Simulation summary

[r2SCAN+rVV10] free-standing (112) slab of tetragonal (P42/nmc) Hf0.5Zr0.5O2 with 8 cation layers, orientation given in the axes of a 3.6 × 3.6 × 5.2 Å cell, Hf planes alternating with Zr planes, 2 H2O per surface, in-plane cell area 37 Å² (remark: not checked against measurements; it may have no barrier to the lower form; only metastable): polar displacement of the cations relative to the anions in the film's middle (in-plane magnitude) = 0.042 Å, polar displacement of the cations relative to the anions in the film's middle (out-of-plane magnitude) = 0.000 Å
[DFT (r2SCAN)] amorphous Ga-Zn-O (Ga:Zn = 5:1) containing one interstitial O2 molecule, adjacent to a void, where the charge 0 state is a triplet O2 molecule with no metal bound to either O (remark: a learned potential made the glass; not checked against measurements, and a related check on crystals missed; one site in one model): transition level below conduction band (0/-2) = 0.59 eV, transition level below conduction band (0/-1) = 0.82 eV, transition level below conduction band (-1/-2) = 0.36 eV